Calculated properties

According to r²SCAN, an O vacancy defect next to Ca on the Al site in alpha-aluminum(III) oxide (R-3c) (net charge +1 e) has a Bader effective charge of an individual Al atom at a distance of 2.7 Å from the defect center of 2.48 e, a Bader effective charge of an individual O atom at a distance of 2.7 Å from the defect center of -1.67 e, a Bader effective charge of an individual O atom at a distance of 2.8 Å from the defect center of -1.67 e, a Bader effective charge of an individual O atom at a distance of 3.0 Å from the defect center of -1.67 e, an average net Bader charge of 3 oxygen atoms at a distance of 3.1 Å from the defect centre of -1.67 e and a Bader effective charge of an individual O atom at a distance of 4.3 Å from the defect center of -1.68 e.
According to B2GP-PLYP-D3(BJ)//ωB97X-D3(BJ), the gas-phase dissociation Fe(CO)4(NMe3) → Fe(CO)4 + NMe3 (remark: not checked against measurements; the double hybrid and the other functionals disagree; a ground state's spin is unsure; spin-contaminated) has a bond dissociation energy (BDE) at 0 K of 2.51 eV.
According to RPBE, interstitial N at the coincidence interface of Si-terminated NiSi2(111) with N-terminated TiN(111) (one impurity atom per 0.88 nm², near-coincidence match of 7:12 surface cells, in-plane rotation 10.9°, misfit accommodated by straining TiN -2.8% and -2.8%) (remark: not checked against measurements; an idealized interface, with no sites tried inside the TiN) has a ground-state-site segregation energy from an interstitial site in bulk NiSi2 (negative if energetically favourable) of -1.86 eV.
At the HSE06+D3(BJ) level, V_O near the amorphous-Al2O3/SnO(001) interface (7.6 Å deep in SnO, measured from interface 2, 4-fold coordinated by Sn) (remark: one site in one model) shows a total spin magnetic moment (q = 0) of 0.00 μB and a d(Sn–Sn), shortest across the vacancy in the 0 charge state of 3.33 angstrom.